Task: estimate the r2SCAN molecular dynamics result for the recoil ejection of Br from the surface of reconstructed clean m-HfO2(001) surface, subsequently with O exchanged for 2 Br (2.8 per nm²) (primary knock-on atom Br in the topmost position, 1 Br–Hf bond to the slab, directed along the normal toward vacuum, 1.06 nm² cell, 0 K) (remark: not checked against measurements; the fragment may still share charge with the slab where its flight was stopped; from the kinematics of one elastic head-on hit from behind, so not a sputtering threshold).
Answer: minimum incident He ion energy to reach the recoil threshold 30.7 eV, minimum incident Ne ion energy to reach the recoil threshold 8.66 eV, minimum incident Ar ion energy to reach the recoil threshold 6.28 eV, minimum incident Kr ion energy to reach the recoil threshold 5.58 eV, minimum incident Xe ion energy to reach the recoil threshold 5.93 eV and electron beam energy at the knock-on threshold 174 keV

Task: estimate the r2SCAN molecular dynamics result for the recoil ejection of F from the surface of Si0.5Ge0.5(100)-(2×1) with one H on each dimer atom, then H replaced by F at 4.9 per nm² (primary knock-on atom F in the topmost position, 1 F–Si bond to the slab, directed along the normal toward vacuum, 1.22 nm² cell, 0 K) (remark: not checked against measurements; may be off, as the trajectory didn't conserve energy well; from the kinematics of one elastic head-on hit from behind, so not a sputtering threshold).
Answer: minimum incident He ion energy to reach the recoil threshold 8.88 eV, minimum incident Ne ion energy to reach the recoil threshold 5.11 eV, minimum incident Ar ion energy to reach the recoil threshold 5.84 eV, minimum incident Kr ion energy to reach the recoil threshold 8.47 eV, minimum incident Xe ion energy to reach the recoil threshold 11.6 eV and electron beam energy at the knock-on threshold 42.4 keV